Computed values

HSE06 hybrid DFT gives MnP-type palladium monosilicide (space group Pnma) (-2.4% biaxial strain in the (100) plane) a calculated band gap of 0.00 eV. When unstrained PdSi (B31, Pnma) is measured, the band gap is 0 eV (a metal, no gap).
HSE06 hybrid DFT predicts that ordered Ti0.5Hf0.5C (space group R-3m) has a calculated band gap of 0.00 eV.
HSE06 hybrid DFT predicts that ordered MgS0.2Se0.8 (space group Immm) has a calculated band gap of 2.69 eV.
optPBE-vdW gives Cs2TiBr5I (space group I4mm) a calculated band gap of 1.07 eV.
OFR2 predicts that Pt4AgTiCu4 (space group Pmmm) has a calculated band gap of 0.00 eV.
r2SCAN meta-GGA gives ordered Hg0.25Mg0.75Te (space group Amm2) (+2% uniaxial strain along [001]) a calculated band gap of 1.26 eV.
r2SCAN meta-GGA predicts that Li5Pt (space group P4/mmm) has a calculated band gap of 0.00 eV.
HSE06 hybrid DFT gives LaNaS2 (space group R3m) a calculated band gap of 3.38 eV.